DFT results

Crystal & Symmetry & System & Functional & Remark & Result \\
\hline
zinc-blende GaP & F-43m & S on P's site next to interstitial H & r2SCAN meta-GGA & - & transition level above valence band (+2/0) 0.36 eV \\
ordered Cd$_{0.5}$Zn$_{0.5}$Te & Cm & tellurium antisite on the cadmium site, site 2a at 0 0 0 & HSE06 hybrid DFT & further charges may be stable & transition level above valence band (+2/+1) 0.12 eV; transition level below conduction band (+2/+1) 1.72 eV; transition level above valence band (+1/0) 0.33 eV; transition level below conduction band (+1/0) 1.51 eV; transition level above valence band (0/-2) 1.36 eV; transition level below conduction band (0/-2) 0.47 eV \\
baddeleyite-type HfO$_{2}$ & - & hafnium vacancy neighboring a hydrogen interstitial defect & r2SCAN meta-GGA & the host may rearrange around v_Hf–H_i(-5); v_Hf–H_i(-5) may not be converged & transition level above valence band (-3/-5) 4.49 eV \\
4H-SiC & - & titanium at the silicon position neighboring the silicon vacancy & HSE06 hybrid DFT & Ti_Si–v_Si(0) can rearrange into a lower defect; Ti_Si–v_Si(-1) can rearrange into a lower defect; Ti_Si–v_Si can rearrange into a lower defect & transition level above valence band (0/-1) 1.07 eV; transition level below conduction band (0/-1) 2.07 eV \\
Ta$_{3}$N$_{5}$ & Cmcm & ruthenium at the tantalum position, site 8f at 0 0.13 0.56 & DD-RSH-CAM & - & transition level above valence band (-1/-2) 1.62 eV; transition level below conduction band (-1/-2) 0.73 eV; transition level above valence band (-2/-3) 2.29 eV; transition level below conduction band (-2/-3) 0.06 eV \\
maricite-type AgMgVO$_{4}$ & - & terbium at the silver position & r²SCAN with HSE06 band edges & further charges may be stable; 4f levels left out & transition level above valence band (+2/+1) 2.50 eV; transition level below conduction band (+2/+1) 1.31 eV; transition level above valence band (+1/0) 2.79 eV; transition level below conduction band (+1/0) 1.03 eV \\
TiSn$_{7}$O$_{16}$ & Immm & neodymium at the tin position, site 4i at 0 0 0.25 & r²SCAN with HSE06 band edges & further charges may be stable; 4f levels left out & transition level above valence band (0/-1) 0.76 eV; transition level below conduction band (0/-1) 2.62 eV \\
cubic ZnTe & - & chlorine at the tellurium position neighboring a hydrogen interstitial defect & HSE06 hybrid DFT & - & transition level above valence band (+2/0) 0.40 eV; transition level below conduction band (+2/0) 1.84 eV \\
AgCuIn$_{2}$S$_{4}$ & I$\bar{4}$2m & holmium at the silver position & HSE06 hybrid DFT & further charges may be stable; 4f levels left out & transition level above valence band (+2/+1) 1.02 eV; transition level below conduction band (+2/+1) 0.06 eV; transition level above valence band (+1/0) 1.07 eV; transition level below conduction band (+1/0) 0.01 eV \\
beta-Si3N4 & P63/m & O on N's site next to P on Si's site & r2SCAN meta-GGA & some electrons of O_N–P_Si(-4) may be the host's own; O_N–P_Si(-4) may not be converged & transition level above valence band (-2/-4) 4.76 eV \\
LaSiP3 & P21/c & interstitial H & DD-RSH-CAM & - & transition level above valence band (+1/-1) 0.95 eV; transition level below conduction band (+1/-1) 0.26 eV \\
HgCd$_{2}$SeS$_{2}$ & Cmc2$_{1}$ & fluorine at the selenium position & r²SCAN+rVV10 with HSE06 band edges & - & transition level above valence band (+1/-1) 1.26 eV; transition level below conduction band (+1/-1) 0.14 eV \\
Cd4Te3S & Pmm2 & Li on Cd's site, site 1b at 0 0.5 0.06 & HSE06 hybrid DFT & - & transition level above valence band (0/-1) 0.04 eV; transition level below conduction band (0/-1) 1.31 eV \\
orthorhombic AgGaS$_{2}$ & - & silicon at the gallium position & r²SCAN with HSE06 band edges & - & transition level above valence band (+1/0) 2.35 eV; transition level below conduction band (+1/0) 0.03 eV \\
CuHg2GaS4 & I-4 & F on S's site & r²SCAN with HSE06 band edges & further charges may be stable & transition level above valence band (+1/-1) 0.91 eV; transition level below conduction band (+1/-1) 0.07 eV \\
CdBeTe$_{2}$ & I$\bar{4}$2d & lithium at the cadmium position & HSE06 hybrid DFT & - & transition level above valence band (0/-1) 0.06 eV; transition level below conduction band (0/-1) 2.68 eV \\